Simulation summary

* (101)-oriented α-cristobalite SiO$_2$ with a single-silanol surface concentration of 4.9 × 10¹⁴ cm⁻², C atom (in C4H10AlO4; bonded to H, O and 2 C) of the adsorbed product of the step O-AlMe(OiPr)* + O3 → O-Al(OiPr)(OOOMe)* (earlier: AlMe2(OiPr) monomer binds at O-H and loses Me as CH4), at a coverage of 0.61/nm²: r2SCAN ΔSCF on r2SCAN+rVV10 geometries (remark: its lab check passed, but had no case like this; the product may have lower forms) core-level C 1s binding energy (from the vacuum level of the adsorbate-free surface, calibrated to one measured line) 291.95 eV
* gas-phase dissociative electron attachment e⁻ + PH(NMe2) → PH⁻ + NMe2: ωB97M-V//ωB97X-D3(BJ) (remark: not checked against measurements) thermochemical threshold energy at 0 K 1.97 eV
* cubic indium oxide, substitutional Si impurity at the In site, +1 charge state on the S$_6$ indium site, excluding phonon scattering by free carriers: HSE06 (partly with r2SCAN force constants) + T-matrix and Boltzmann transport (remark: the same calculation in r2SCAN missed its lab check on dopants that give free carriers; the defect's scattering is probably a little low) lattice thermal conductivity at 300 K (1e17 defects/cm³) 12.8 W/(m K), lattice thermal conductivity at 300 K (1e18 defects/cm³) 12.7 W/(m K), lattice thermal conductivity at 300 K (1e19 defects/cm³) 12.6 W/(m K), lattice thermal conductivity at 300 K (1e20 defects/cm³) 11.8 W/(m K), lattice thermal conductivity at 300 K (1e21 defects/cm³) 8.55 W/(m K)
* amorphous Ta2O5 with 4.7 OH per nm², carrying the product of O-H* + Ru(tmm)(CO)3 → O-Ru(CO)3(tmm·H)*, reaction Ru(CO)3(tmm·H)* + H2 → RuH(CO)3* + tmm·H2, 1.27 nm² cell: HSE06-D3(BJ)//r2SCAN+rVV10 (remark: not checked against measurements; one patch of a glass that a learned potential made; the slab has a lower form) activation barrier (from the adsorbed state) 1.39 eV, transition-state energy (relative to the separated reactants) 1.07 eV, reaction energy (from the separated reactants to the adsorbed products) -1.02 eV, reaction energy (from the separated reactants to the separated products) 0.22 eV, desorption energy of the gaseous product 1.24 eV
* β-silicon nitride, interstitial Ir atom, total spin moment of 1 μB in the +2 charge state and 2 μB in the +1 charge state: HSE06 + one-dimensional multiphonon theory (remark: a lower electronic state was found; the carrier changes its orbital on the way; from an extrapolated curve; other routes probably dominate; depends on where the coupling is taken; such values missed their lab check badly, and real capture can be far faster) direct multiphonon capture cross-section at 300 K (hole capture at charge +1) 8.4e-22 cm², direct multiphonon capture cross-section at 150 K (hole capture at charge +1) 5.4e-23 cm², direct multiphonon capture cross-section at 450 K (hole capture at charge +1) 3.1e-21 cm², direct multiphonon capture coefficient at 300 K (hole capture at charge +1) 9.7e-15 cm³/s, activation energy of the capture cross-section near 300 K (hole capture at charge +1) 0.09 eV
* amorphous In-Zn oxide (In:Zn = 1:5), Zn atom (bonded to 4 O; to 5 O without the defect; 3.95 Å from the defect) at an O vacancy (charge +2; the missing O was bonded to 2 In and 2 Zn; nearest metals In at 1.8 Å, Zn at 2.2 Å, Zn at 2.5 Å, In at 2.9 Å and Zn at 3.2 Å): r2SCAN meta-GGA (remark: such values missed their lab check; a learned potential made the glass) quadrupole coupling C_Q of ⁶⁷Zn 22.7 MHz, field-gradient asymmetry η 0.77
* amorphous InGaZnO$_4$ network, reaction Zn-O + HF → Zn-F + H-O of one molecule with one Zn-O bond, one typical scissile bond of 2.08 Å, first coordination shell of the attacked Zn: 5 O, of the leaving O: 3 Zn, 1 In at 86°, 110° and 116° from the bond: PBE0-D3(BJ) on r2SCAN+rVV10 geometries (remark: the same calculation in r2SCAN+rVV10 missed its lab check on reaction energies; a learned potential made the glass; other bonds change too; the search is unsure in glasses with a metal; the molecule falls apart with no barrier) reaction energy (from the free gas and the empty glass, negative if favourable) -0.36 eV
* H2 adsorbed on Mo(110) precovered with 1.7 (Cp) per nm², 1.75 nm² cell: RPBE//rev-vdW-DF2 (remark: the same calculation in rev-vdW-DF2 missed its lab check on clean surfaces) adsorption energy (negative if bound) -0.17 eV
* a-In–Ga–Zn–O with cation ratio In:Ga:Zn = 2:1:2, Zn atom (bonded to 4 O; 3.37 Å from the defect) at interstitial H (charge +1; as a hydroxyl; nearest metals Zn at 2.5 Å, Zn at 2.5 Å, Zn at 2.5 Å, In at 2.6 Å and In at 2.7 Å): r2SCAN meta-GGA (remark: not checked against measurements; a learned potential made the glass; the structure isn't a minimum in HSE06; without the cell's charged background, about 0.2 eV higher per unit of positive charge; with the core hole its sign may differ) initial-state Zn 1s binding-energy shift (relative to its element's mean in the defect-free film) -0.18 eV, initial-state Zn 1s binding-energy shift (relative to the same atom without the defect) -0.06 eV
* zincblende boron arsenide, interstitial Ni atom: r2SCAN with HSE06 band edges (remark: a lower state may be missing; a further charge may be stable) only stable charge 0.00 e
* Au(111) with 0.9 F per nm² on its terrace, etch step *AuF2 + *F → AuF3(g) (the Au is an adatom, and takes F from the terrace), 1.16 nm² cell: rev-vdW-DF2//r2SCAN+rVV10 (remark: not checked against measurements) activation barrier 0.76 eV, reverse barrier (from the adsorbed products) 0.16 eV, overall barrier (largest rise from any state to a later one, desorption included) 3.18 eV
* the aqueous oxidation of the Ge-Ge bond of GeH2(OH)-GeH3 (a cluster model of germanium) by H2O2, 3 further explicit waters, etchant at 1 mol/L, multistep oxidation: r2SCAN-D4/SMD//B3LYP-D4 (remark: this method missed its lab check) Gibbs energy of the reactant complex relative to the separated reactants (25 °C) 14.9 kJ/mol, Gibbs energy of the intermediate relative to the separated reactants (adduct, 25 °C) 77.3 kJ/mol, Gibbs energy of the second transition state relative to the separated reactants (Ge-O forms, Ge-Ge breaks and O-O breaks, 25 °C) 104.5 kJ/mol, Gibbs energy of the product complex relative to the separated reactants (25 °C) -352.3 kJ/mol
* porous OSG (SiCOH) network of composition Si$_{27}$C$_{18}$O$_{45}$H$_{54}$ with three Si atoms for every two methyl groups, one NH3 molecule, lowest-energy solute site in one amorphous cell, centred 2.71 Å from the nearest atom of the solute-free host, minimum solute–host separation r(H–H) = 2.30 Å: r2SCAN+rVV10 (remark: not checked against measurements; the glass is a bond-switching model) solution energy (from the free gas, negative if bound) -0.41 eV, zero-point correction to the solution energy 0.05 eV
* TiN(100) (clean surface), MoO2Br2 adsorbed on a full inhibitor layer of bis(dimethylamino)dimethylsilane (bound by SiMe2(NMe2)2 → SiC4H12N* + C2H6N*; 1.1 per nm²), less one molecule per cell,, supercell area of 1.78 nm²: rev-vdW-DF2//r2SCAN+rVV10 (remark: not checked against measurements; its electronic state is in doubt) molecular adsorption energy (negative if bound) -4.35 eV
* RhCp(CO)2 adsorbed on Rh(111) precovered with 1.9 (Cp) per nm², A = 1.57 nm²: r2SCAN+rVV10//rev-vdW-DF2 (remark: the same calculation in rev-vdW-DF2 missed its lab check on clean surfaces; it may split as it lands; the slab's lower magnetic state isn't used) change in adsorption energy from the clean surface (positive if weaker) -0.02 eV
* solute N at the coherent Ir(111)/Ru(0001) heterointerface, lowest-energy interstitial site, 1 solute atom per 0.77 nm², 1:1 surface-cell match, 0° rotation, Ru strains of 0.5% and 0.5%: r2SCAN meta-GGA (remark: not checked against measurements; an idealized interface, with no sites tried inside the Ru) segregation energy from an interstitial site in bulk Ir (negative if bound) -0.74 eV
* a-In–Ga–Zn–O with cation ratio In:Ga:Zn = 1:2:1, In atom (bonded to 6 O; 3.52 Å from the defect) at an O vacancy holding one H (charge -1; as H on metal; the missing O was bonded to 1 Ga and 3 Zn; nearest metals Zn at 1.7 Å, Zn at 1.8 Å, Zn at 2.3 Å, Ga at 2.8 Å and In at 3.5 Å): LAK on r2SCAN geometries (remark: such values missed their lab check, which had only other elements; a learned potential made the glass; metals trap two of the electrons, and in HSE06 such forms are almost never as stable as charge +1) quadrupole coupling C_Q of ¹¹⁵In 138 MHz
* the gas-phase dissociation pyridine⁺ → C5H4N⁺ (SMILES [c]1ccncc1) + H: ωB97M-V//ωB97X-D3(BJ) (remark: not checked against measurements) dissociation energy at 0 K 4.08 eV
* Si(001)-(2×1) surface covered with adsorbed hydrogen, cell's unreacted Si-H bonds (14, held in place) around the step H* + H* → H2(g) (with one atom from each of two neighbouring top atoms that aren't dimerised (GeH-H and GeH-H); each site atom also has an outer H), simulation cell of 2.4 nm²: PBEsol Born charges (remark: not checked against measurements; rough, from few k-points) summed infrared intensity of their stretches (before the step, field normal to the surface) 180 km/mol
* hafnon (hafnium silicate), interstitial H atom, total spin moment of 0 μB in the +1 charge state and 1 μB in the 0 charge state: HISS (remark: one charge is never the lowest (negative U); such values missed their lab check) relaxation energy (charge +1, from the geometry of charge 0) 5.01 eV, relaxation energy (charge 0, from the geometry of charge +1) 1.30 eV
* gas-phase reaction AlCl2(OEt) → AlCl2 + OEt: ωB97M-V//PBE0-D3(BJ) (remark: not checked against measurements) bond dissociation enthalpy at 298 K 470.7 kJ/mol, Gibbs energy of reaction at 298 K and 1 bar 419 kJ/mol, Gibbs energy of reaction at 500 K and 1 bar 381 kJ/mol, Gibbs energy of reaction at 700 K and 1 bar 343 kJ/mol
* the gas-phase dissociative electron attachment e⁻ + Al(SiMe3)Cl2 → Al(SiMe3)Cl⁻ + Cl: r2SCAN-D4//ωB97X-D3(BJ) (remark: not checked against measurements) thermochemical threshold energy at 0 K 3.61 eV
* gas-phase dissociative ionization e⁻ + MoMeF5 → MoF5⁺ + CH3 + 2 e⁻: B2GP-PLYP-D3(BJ)//ωB97X-D3(BJ) (remark: not checked against measurements) thermochemical threshold energy at 0 K 11.03 eV
* orthorhombic RhTiSi [Pnma], after r2SCAN structural relaxation, unit cell with b < a < c: DFT (PBEsol) mean Fermi velocity 2.12 ×10⁵ m/s
* amorphous In-Ga-Zn oxide (In:Ga:Zn = 1:3:6), O atom (bonded to 1 Ga and 2 Zn at 1.86 to 1.96 Å), defect-free, quenched sample 4: r2SCAN meta-GGA (remark: such values missed their lab check; a learned potential made the glass) quadrupole coupling C_Q of ¹⁷O 4.08 MHz, field-gradient asymmetry η 0.16
* monoclinic hafnium oxide [P2$_1$/c], defect pair of a substitutional F impurity at the O site and a substitutional C impurity at the O site, charge +2, spin 1/2, on the O site with 3 Hf at a mean 2.08 Å and the O site with 3 Hf at a mean 2.08 Å, about C1 symmetry, nucleus: Hf with 5 O at 2.09 to 2.16 Å, 1 C at 2.20 Å and 1 F at 2.25 Å, 2.2 Å from the atom with the most spin: DD-PBE0 on HSE06 geometries net spin on the atom (in its Voronoi cell) 0.030 electrons
* bond-breaking step that turns adsorbed AlH(CH$_3$)$_2$Cl into adsorbed AlH(CH$_3$)$_2$ plus chlorine adatom on Al/Ni-terminated NiAl(110): harmonic transition-state theory on rev-vdW-DF2 (remark: this method missed its lab check on barriers) log10 of the forward rate constant in s⁻¹ (200 °C) 9.1, log10 of the forward rate constant in s⁻¹ (300 °C) 9.7, log10 of the forward rate constant in s⁻¹ (400 °C) 10.2, log10 of the backward rate constant in s⁻¹ (300 °C, per site at unit coverages) 5.9
* GaAs(110) with an overlayer of HfO$_2$, mean line of the regular As atoms inside the GaAs in a stack: PBEsol on HSE06 geometries (remark: one small model of the interface) standard deviation over atoms of the initial-state As 3d shift 0.05 eV
* Y replacing one Pd atom in isolated 1L pentagonal PdSe$_2$: r2SCAN+rVV10 (remark: a lower bound, as the guest's own compounds aren't counted; not checked against measurements) formation energy when neutral (Se-rich, with Y from hcp Y) -2.68 eV, formation energy when neutral (Pd-rich, with Y from hcp Y) -2.17 eV
* the reaction CH2C(CH)OH* → CH2C(CH)O* + H* on Cu(111): r2SCAN+rVV10//rev-vdW-DF2 (remark: not checked against measurements) reaction energy (each species adsorbed separately) 0.26 eV
* Sn_5 on clean MgO(100), most stable configuration found, no reaction with the surface: rev-vdW-DF2 (remark: the same calculation in r2SCAN+rVV10 missed its lab check) binding energy per atom against isolated adatoms (positive if bound) 1.41 eV, energy to detach one atom as an isolated adatom 1.50 eV, energy to split into adsorbed clusters of 3 and 2 atoms 1.91 eV
* intermediate of the gas-phase ligand exchange Ir(MeCp)(chd) + AlCl3 → Ir(chd)Cl + Al(MeCp)Cl2, singlet, with both the old and the new bonds; chd: 1,3-cyclohexadiene: ωB97M-V//ωB97X-D3(BJ) (remark: not checked against measurements) enthalpy at 298 K relative to the separated reactants -9.5 kJ/mol